Simulation summary

ordered GeSe0.75S0.25 in P-1, chromium on the germanium site, ordered alloy, 2i site coordinated by 1 S and 2 Se, mean distance 2.53 Å | r2SCAN+rVV10 | minimum Cr–S interatomic distance in charge state +1 2.38 Å | magnitude of the Cr displacement from its lattice site for defect charge +1 0.76 Å | minimum Cr–S interatomic distance in charge state 0 2.41 Å | magnitude of the Cr displacement from its lattice site for defect charge 0 0.67 Å | minimum Cr–S interatomic distance in charge state -1 2.49 Å | magnitude of the Cr displacement from its lattice site for defect charge -1 0.73 Å